DFT results

hexagonal Sc6NiP2 (space group P-62m) | r²SCAN | 11 component of the elastic stiffness tensor in Voigt notation: 166 GPa | 12 component of the elastic stiffness tensor in Voigt notation: 56.1 GPa | 13 component of the elastic stiffness tensor in Voigt notation: 63.5 GPa | 33 component of the elastic stiffness tensor in Voigt notation: 131 GPa | 44 component of the elastic stiffness tensor in Voigt notation: 65.6 GPa
Zr5Si2Sb2 (space group Cmce) | r²SCAN | 44 component of the elastic stiffness tensor in Voigt notation: 51.8 GPa | 55 component of the elastic stiffness tensor in Voigt notation: 65.8 GPa | 66 component of the elastic stiffness tensor in Voigt notation: 2.3 GPa
orthorhombic CsTbCdSe3 (space group Cmcm) | r2SCAN+rVV10 | 11 component of the elastic stiffness tensor in Voigt notation: 64.8 GPa | 12 component of the elastic stiffness tensor in Voigt notation: 15.6 GPa | 13 component of the elastic stiffness tensor in Voigt notation: 14.1 GPa | 22 component of the elastic stiffness tensor in Voigt notation: 35.1 GPa | 23 component of the elastic stiffness tensor in Voigt notation: 10.5 GPa | 33 component of the elastic stiffness tensor in Voigt notation: 81.1 GPa
monoclinic V4Rh3Pt2 (space group C2/m) | r²SCAN | 11 component of the elastic stiffness tensor in Voigt notation: 373 GPa | 12 component of the elastic stiffness tensor in Voigt notation: 185 GPa | 13 component of the elastic stiffness tensor in Voigt notation: 146 GPa | 22 component of the elastic stiffness tensor in Voigt notation: 301 GPa | 23 component of the elastic stiffness tensor in Voigt notation: 176 GPa | 33 component of the elastic stiffness tensor in Voigt notation: 349 GPa
orthorhombic Ti5Cr (space group Cmmm) | r²SCAN | 44 component of the elastic stiffness tensor in Voigt notation: 49.1 GPa | 55 component of the elastic stiffness tensor in Voigt notation: 48.7 GPa | 66 component of the elastic stiffness tensor in Voigt notation: 24.2 GPa
umbite (K2ZrSi3O9·H2O) | r²SCAN | 11 component of the elastic stiffness tensor in Voigt notation: 96.0 GPa | 12 component of the elastic stiffness tensor in Voigt notation: 16.3 GPa | 13 component of the elastic stiffness tensor in Voigt notation: 24.6 GPa | 22 component of the elastic stiffness tensor in Voigt notation: 80.0 GPa | 23 component of the elastic stiffness tensor in Voigt notation: 18.9 GPa | 33 component of the elastic stiffness tensor in Voigt notation: 144 GPa
orthorhombic Mg8Pt2Bi3 (space group Cmmm) | r²SCAN (remark: elastically unstable) | 11 component of the elastic stiffness tensor in Voigt notation: 88.8 GPa | 12 component of the elastic stiffness tensor in Voigt notation: 30.1 GPa | 13 component of the elastic stiffness tensor in Voigt notation: 36.9 GPa | 22 component of the elastic stiffness tensor in Voigt notation: 94.6 GPa | 23 component of the elastic stiffness tensor in Voigt notation: 47.6 GPa | 33 component of the elastic stiffness tensor in Voigt notation: 97.2 GPa
kyanite (Al2SiO5) | r²SCAN | 11 component of the elastic stiffness tensor in Voigt notation: 387 GPa | 12 component of the elastic stiffness tensor in Voigt notation: 67.2 GPa | 13 component of the elastic stiffness tensor in Voigt notation: 112 GPa | 22 component of the elastic stiffness tensor in Voigt notation: 394 GPa | 23 component of the elastic stiffness tensor in Voigt notation: 107 GPa | 33 component of the elastic stiffness tensor in Voigt notation: 377 GPa
monoclinic germanium(IV) sulfate (space group C2/c) | r2SCAN+rVV10 | 46 component of the elastic stiffness tensor in Voigt notation: -2.9 GPa
Co2InGa (space group P4/mmm) | r²SCAN | 11 component of the elastic stiffness tensor in Voigt notation: 204 GPa | 12 component of the elastic stiffness tensor in Voigt notation: 93.7 GPa | 13 component of the elastic stiffness tensor in Voigt notation: 106 GPa | 33 component of the elastic stiffness tensor in Voigt notation: 183 GPa | 44 component of the elastic stiffness tensor in Voigt notation: 93.3 GPa | 66 component of the elastic stiffness tensor in Voigt notation: 91.4 GPa
hexagonal MgZnSn (space group P6_3mc) | r²SCAN | 11 component of the elastic stiffness tensor in Voigt notation: 91.4 GPa | 12 component of the elastic stiffness tensor in Voigt notation: 63.9 GPa | 13 component of the elastic stiffness tensor in Voigt notation: 28.6 GPa | 33 component of the elastic stiffness tensor in Voigt notation: 89.1 GPa | 44 component of the elastic stiffness tensor in Voigt notation: 24.6 GPa
rhombohedral ruthenium metal (space group R-3m) | r²SCAN | 11 component of the elastic stiffness tensor in Voigt notation: 617 GPa | 12 component of the elastic stiffness tensor in Voigt notation: 200 GPa | 13 component of the elastic stiffness tensor in Voigt notation: 177 GPa | 33 component of the elastic stiffness tensor in Voigt notation: 688 GPa | 44 component of the elastic stiffness tensor in Voigt notation: 173 GPa | 14 component of the elastic stiffness tensor in Voigt notation: 25.0 GPa
monoclinic dimagnesium diborate | r²SCAN | 44 component of the elastic stiffness tensor in Voigt notation: 45.5 GPa | 55 component of the elastic stiffness tensor in Voigt notation: 96.3 GPa | 66 component of the elastic stiffness tensor in Voigt notation: 50.2 GPa | 15 component of the elastic stiffness tensor in Voigt notation: 19.4 GPa | 25 component of the elastic stiffness tensor in Voigt notation: 0.4 GPa | 35 component of the elastic stiffness tensor in Voigt notation: 3.2 GPa
Sr4CoFeO8 (space group Cmmm) | r2SCAN+U | 11 component of the elastic stiffness tensor in Voigt notation: 212 GPa | 12 component of the elastic stiffness tensor in Voigt notation: 79.1 GPa | 13 component of the elastic stiffness tensor in Voigt notation: 58.9 GPa | 22 component of the elastic stiffness tensor in Voigt notation: 235 GPa | 23 component of the elastic stiffness tensor in Voigt notation: 79.1 GPa | 33 component of the elastic stiffness tensor in Voigt notation: 214 GPa
monoclinic Sc5CO5 (space group C2/m) | r²SCAN | 46 component of the elastic stiffness tensor in Voigt notation: 2.1 GPa
monoclinic InSb3Se6 (space group P2_1/m) | r2SCAN+rVV10 | 44 component of the elastic stiffness tensor in Voigt notation: 23.4 GPa | 55 component of the elastic stiffness tensor in Voigt notation: 11.0 GPa | 66 component of the elastic stiffness tensor in Voigt notation: 18.5 GPa | 15 component of the elastic stiffness tensor in Voigt notation: 2.9 GPa | 25 component of the elastic stiffness tensor in Voigt notation: -1.6 GPa | 35 component of the elastic stiffness tensor in Voigt notation: -1.3 GPa